{"formula": "YbCuP", "sg": "I4₁md, tetragonal", "xc": "r²SCAN", "volume [Å³/atom]": 18}